Calculated properties

* Li6Ni5O10 (space group P-1): r2SCAN+U theoretical band gap of the insulating spin channel 2.98 eV
* AmV₂(P₂O₇)₂ (space group P1̄, #2): r2SCAN+U theoretical band gap of the insulating spin channel 4.93 eV
* Na3NpTi2S6 (space group C2/m): r2SCAN meta-GGA theoretical band gap of the insulating spin channel 2.43 eV
* K₂IrCl₆ (space group Fm3̄m, #225): r2SCAN+rVV10 theoretical band gap of the insulating spin channel 2.27 eV
* CoPdO₄ (space group Imm2, #44): r2SCAN+U theoretical band gap of the insulating spin channel 0.13 eV
* MgCr₅Se₈ (space group F4̄3m, #216): r2SCAN meta-GGA theoretical band gap of the insulating spin channel 2.17 eV
* PaH₂Te (space group Pmmn, #59): r2SCAN meta-GGA theoretical band gap of the insulating spin channel 1.14 eV
* K3Ba2CeO6 (space group C2/m): r2SCAN meta-GGA theoretical band gap of the insulating spin channel 2.94 eV